tantalum nitride in P-62m, #189, interstitial hydrogen diffusion, highest saddle point for 3D diffusion, H coordinated by 1 N, host N displaced from lattice sites; r2SCAN meta-GGA; q$_{Bader}$(H) 0.16 e; V$_{Bader}$(H) 1.8 Å³
the reaction MoO2Cl2* → MoOCl2* + O* on Mo(110) precovered with 10.7 O per nm², 1.12 nm² cell; rev-vdW-DF2 (remark: this method missed its lab check on clean surfaces' barriers; the layer has a lower arrangement that the search missed; the barrier may be far too high, as the path may not begin at the reactant's lowest pose; the layer rearranges into a higher form than its reference, and a lower one may exist); apparent activation energy relative to the gas-phase reactant -2.10 eV; TS energy shift, covered minus clean surface, gas-referenced 2.60 eV
the reaction CH3C(CH3)CH3* → CH3CCH3* + CH3* on N/Ti-terminated TiN(100); harmonic transition-state theory on RPBE//rev-vdW-DF2; log10 k$_f$(200 °C) in s⁻¹ -8.6; log10 k$_f$(300 °C) in s⁻¹ -4.7; log10 k$_f$(400 °C) in s⁻¹ -2.0; 300 °C reverse rate constant per site at unit coverages, log10(k/s⁻¹) 6.8
trimethylsilylated α-cristobalite SiO$_2$(101) (2.4 OSiMe3/nm², 2.4 OH/nm²), surface O atom (bonded to H and Si, and to Ga of the adsorbate; 3.4 Å below the adsorbate-free surface's top heavy atom) beside intact adsorbed GaMe3, coverage = 0.61/nm2; r2SCAN+rVV10 (remark: one of several forms of this termination); length of the O–H bond 0.97 Å; length of the O–Si bond 1.65 Å; length of the O-Ga bond to the adsorbed species 2.24 Å
breakup of the free CuF(NH$_2$)⁻ ion into separated CuF and NH$_2$⁻ fragments; ωB97M-V//ωB97X-D3(BJ) (remark: not checked against measurements; the double hybrid and the other functionals disagree); dissociation energy at 0 K 4.28 eV
the gas-phase dissociative electron attachment e⁻ + CF3CF=CHF → CF3CFCF⁻ + H, parent molecule: (Z)-1,2,3,3,3-pentafluoropropene; CCSD(T)//ωB97X-D3(BJ) (remark: not checked against measurements); reaction threshold energy from thermochemistry at 0 K 2.18 eV
perovskite-type SrTiO$_3$/CaHfO$_3$ superlattice with (110) interfaces, 1/1 cation-layer stacking, stress-free; DFT (PBEsol) (remark: not checked against measurements); energy of formation from the perovskites, 0.5 SrTiO$_3$ + 0.5 CaHfO$_3$ 94.0 meV per formula unit
perovskite-phase SrTiO$_3$ with 2 erbium substituted for titanium and 1 oxygen vacancy for every 4 formula units, cell relaxed to zero stress, most favorable configuration found, in space group Pm; r2SCAN+rVV10 (remark: not checked against measurements); maximum O displacement from the ideal position 0.56 Å